First-principles data

1. Sn2S3Te (space group P-3m1), +1% biaxial strain in the (0001) plane: rVV10 (remark: without LO-TO splitting) ω_max(Γ) 269 cm-1
2. NiFeTi₄ (space group P4/mmm): r2SCAN (remark: without LO-TO splitting) ω_max(Γ) 343 cm-1
3. B₂NP (space group I4̄2d), +2% strain applied along the [100] axis: r2SCAN (remark: without LO-TO splitting) ω_max(Γ) 920 cm-1
4. BaHBrCl (space group Pm), +0.5% isotropic strain within the (001) plane: r2SCAN (remark: without LO-TO splitting) ω_max(Γ) 4379 cm-1
5. AlSc₃Si₂ (space group Immm), +3.38% shear deformation between [100] and [010]: r2SCAN (remark: without LO-TO splitting) ω_max(Γ) 389 cm-1
6. Ni (space group Pm3̄n): HSE12 (remark: doubtful: the result may have an error that comes from the set-up or the analysis; without LO-TO splitting) ω_max(Γ) 397 cm-1
7. AgMgInS3 (space group Cm): PET-OMat-S (machine-learned potential) (remark: without LO-TO splitting) ω_max(Γ) 349 cm-1
8. β-Mo₂HfO₈, +2% equibiaxial strain in (001), other strain components zero: PBEsol (remark: without LO-TO splitting) ω_max(Γ) 1003 cm-1
9. RuPdZn2 (space group Fm-3m): HSE06 (remark: without LO-TO splitting) ω_max(Γ) 219 cm-1
10. LaLu3O6 (space group Pmn21), +2% biaxial strain in the (100) plane, other dimensions held: r2SCAN (remark: without LO-TO splitting) ω_max(Γ) 578 cm-1
11. BiLaO₂Te (space group I4mm), same cell size and shape as LaYO₂Te: PBEsol (remark: without LO-TO splitting) ω_max(Γ) 425 cm-1
12. Rb2AuBr (space group R3m): PBEsol (remark: without LO-TO splitting) ω_max(Γ) 95 cm-1
13. Al₉WMo₂ (space group Fmmm): r2SCAN (remark: without LO-TO splitting) ω_max(Γ) 426 cm-1
14. TaZrC (space group R3m): SevenNet-l3i5 (machine-learned potential) (remark: without LO-TO splitting) ω_max(Γ) 548 cm-1
15. Zn₃CdSe₂Te₂ (space group Pm), -2.4% isotropic strain within the (010) plane: Stillinger-Weber (force field) (remark: without LO-TO splitting) ω_max(Γ) 312 cm-1
16. TaNbC (space group Fmmm): SevenNet-l3i5 (machine-learned potential) (remark: without LO-TO splitting) ω_max(Γ) 564 cm-1
17. GaW₂C (space group P6₃/mmc): r2SCAN (remark: without LO-TO splitting) ω_max(Γ) 620 cm-1
18. Al₄NiPtRh₂ (space group R3̄m): MACE-MPA-0 (machine-learned potential) (remark: without LO-TO splitting) ω_max(Γ) 313 cm-1
19. Zn4SnGeO8 (space group F-43m): PET-MAD-S 1.6 (machine-learned potential) (remark: without LO-TO splitting) ω_max(Γ) 744 cm-1
20. Ga5P2As3 (space group Imm2): PBEsol (remark: without LO-TO splitting) ω_max(Γ) 363 cm-1
21. In₇P₆Sb (space group R3m): PBEsol (remark: without LO-TO splitting) ω_max(Γ) 322 cm-1
22. YLaCN₂O₂ (space group P3m1), at p = 10 GPa: SevenNet-l3i5 (machine-learned potential) (remark: without LO-TO splitting) ω_max(Γ) 2249 cm-1
23. Pb2GeSn (space group P3m1), -1.6% biaxial strain in the (0001) plane: PBEsol (remark: without LO-TO splitting) ω_max(Γ) 181 cm-1
24. Ga₅P₄Sb (space group I4̄m2): GFN1-xTB (tight binding) (remark: without LO-TO splitting) ω_max(Γ) 332 cm-1